First-principles data

Formula	Symmetry	Case	Theory	Remark	ω_max(Γ) [cm⁻¹]
cubic Sc4CaSrO8	F-43m	+1.5% isotropic strain within the (110) plane	hybrid DFT (HSE06)	without LO-TO splitting	639
monoclinic InTlNa2Br4	P2/m	under uniaxial strain of +3% in the [100] direction	DFT (PBEsol)	without LO-TO splitting	148
ScAsS	P4/nmm	-	DFT (LDA)	without LO-TO splitting	299
cubic Pt3Nb	Pm-3m	with the lattice vectors of NbCo3	MACE-MPA-0 (machine-learned potential)	without LO-TO splitting	322
rhombohedral GaMn2B6	R-3m	with the lattice vectors of Al2GaB6	DFT (PBEsol)	without LO-TO splitting	860
monoclinic ZnSbO2I	P21/m	-	DFT (r2SCAN)	doubtful: it relaxed to a cell whose proportions differ from the given one's by over 8%; without LO-TO splitting	627
rhombohedral Sn8Si7C	R3m	-	DFT (PBEsol)	without LO-TO splitting	537
tetragonal SnRhIrTi	I-4m2	-	DFT (PBEsol)	doubtful: differences from other cells or methods may come from unequal k-meshes, smearings or other settings; without LO-TO splitting	257
CaZrSi2O7	C2	-	DFT (PBEsol)	without LO-TO splitting	1017
tetragonal Cu3V	I4/mmm	with the lattice vectors of VNi3	hybrid DFT (HSE06)	without LO-TO splitting	348
trigonal MoVSi2C4	P3m1	-	PET-OMat-S (machine-learned potential)	without LO-TO splitting	796
CdZnSeTe	I212121	at 6 GPa	Stillinger-Weber (force field)	without LO-TO splitting	324
hexagonal CsBrCl2 (cesium dichlorobromide)	P63/mmc	-	DFT (r2SCAN)	without LO-TO splitting	294
tetragonal CuPtZr4	I422	-	hybrid DFT (HSE06)	without LO-TO splitting	225
tetragonal Au3HgY2Mg2	I4mm	-	hybrid DFT (HSE06)	without LO-TO splitting	217
tetragonal Au2YGe2	I4/mmm	external pressure of 6 GPa	PET-OMat-S (machine-learned potential)	without LO-TO splitting	305
tetragonal GaCuNi2	P4/mmm	-	HSE12s	without LO-TO splitting	269
Ti3Mo2Si2C7	R3m	-1.5% biaxial strain in the (0001) plane	SevenNet-0 (machine-learned potential)	without LO-TO splitting	794
orthorhombic Al2NP	Pmc21	external pressure of 8 GPa	DFT (r2SCAN)	without LO-TO splitting	727
orthorhombic CsNa4I5	Immm	-	hybrid DFT (HSE06)	without LO-TO splitting	153
tetragonal KO4Cl	I-42m	-	DFT (r2SCAN)	without LO-TO splitting	1060
orthorhombic nickel germanide	-	[001] axis strained by +2%, remaining dimensions unchanged	DFT (PBEsol)	without LO-TO splitting	272
cubic titanium disulfide	-	biaxially strained by -2.25% in the (110) plane, cell otherwise fixed	DFT (r2SCAN)	without LO-TO splitting	397
SrAu2Al3	P6/mmm	-	DFT (r2SCAN)	without LO-TO splitting	342
wurtzite-kesterite copper zinc silicon sulfide	-	-1.2% isotropic strain within the (100) plane	DFT (PBEsol)	without LO-TO splitting	513
triclinic TiCu2BaS3Se	P1	-	PET-MAD-S 1.6 (machine-learned potential)	without LO-TO splitting	422
hexagonal Hf3WTe8	P-6m2	-	rVV10	without LO-TO splitting	194
Cs2TlIrCl6	Fm-3m	-	MACE-MPA-0 (machine-learned potential)	without LO-TO splitting	307
Rb2Li2ThO4	C2/m	+1.5% biaxial strain in the (010) plane	r²SCAN+D3(BJ)-ATM	without LO-TO splitting	567
orthorhombic Sc2S2Te	Immm	+1.5% isotropic strain within the (100) plane	DFT (PBEsol)	without LO-TO splitting	304
monoclinic ZnHg2Cd2Se5	Cm	-	Stillinger-Weber (force field)	without LO-TO splitting	303
Rb4SSe	P4/mmm	-0.5% biaxial strain in the (001) plane	HSE03+SOC	without LO-TO splitting	157